First-principles data

Compound, Symmetry, System, Theory, Remark, Result
Ta2NbWRu2, Cmmm, +3% axial strain in the [001] direction, PET-OMAD-S (machine-learned potential), without LO-TO splitting, highest Γ-point phonon frequency 226 cm^-1
ordered In0.25Al0.75P0.75Sb0.25, P3m1, -, GGA-PBEsol, without LO-TO splitting, highest Γ-point phonon frequency 441 cm^-1
Sn4S2SeTe, Cm, -, PET-OMAD-S (machine-learned potential), -, atomic volume 26.1 A^3/atom
Li2NaTa3O9, P-3m1, -, HSE, -, formation energy -2.69 eV atom⁻¹